First-principles data

hexagonal Cs<sub>2</sub>HgSn (P-62m) by r2SCAN+rVV10 → volume per atom 48 A^3/atom
cubic OsPdSc<sub>2</sub> (Fm-3m) by DFT-r2SCAN → volume per atom 17 A^3/atom
orthorhombic B<sub>2</sub>CrRe<sub>2</sub>W (Fmm2) by DFT-r2SCAN → shear elastic modulus 160 GPa, Young's modulus 414 GPa
tetragonal EuNi<sub>2</sub>Si<sub>2</sub> (I4/mmm) by DFT-PBE → density 6.86 g/cm³, cohesive energy of the solid 4.82 eV per atom, N(E<sub>F</sub>) 1.04 per eV per atom
trigonal CsFeO<sub>5</sub>W (P3<sub>1</sub>) by r2SCAN+rVV10 → largest atom-resolved magnetic moment 3.42 Bohr magnetons, magnetisation μ<sub>0M</sub> 0.00 T, energy change from FM to the most stable non-FM ordering -355 meV per magnetic atom
tetragonal Ga<sub>2</sub>InLa<sub>2</sub> (P4/mbm) by DFT-r2SCAN → net spin moment 0.0 μB/atom
perovskite potassium magnesium hydride by DFT-HSE06 → net spin moment 0.0 μB/atom
rhombohedral BC<sub>8</sub>N (R3m) by DFT-PBE → density 3.48 g/cm³, energy relative to the most stable decomposition products 212 meV atom⁻¹, cohesive energy of the solid 7.48 eV per atom
rhombohedral F<sub>13</sub>V<sub>3</sub>Zn<sub>2</sub> (R-3m) by r2SCAN+U → formation enthalpy -2.9 eV per atom
RaSr2I6 (P31m) by r2SCAN+rVV10 → formation enthalpy -2.0 eV per atom
monoclinic I<sub>2</sub>Se<sub>6</sub> (C2) by r2SCAN+rVV10 → formation enthalpy 0.0 eV per atom
tetragonal CaH<sub>8</sub>LiMn (I-4) by DFT-HSE06 → computed bandgap energy 3.6 eV